With r²SCAN, we obtain for ZnCu2Pt6 [P-31m] a modulus of elasticity in shear of 76 GPa and a Young's modulus of 205 GPa.
Calculations on the (11-20) surface of Ti5Re3Ru [P3m1] with r²SCAN (remark: on (11−20), C next to Ti, H to Re and Ti) yield a r²SCAN co-adsorption energy of adjacent CH4 fragments of -1.75 eV.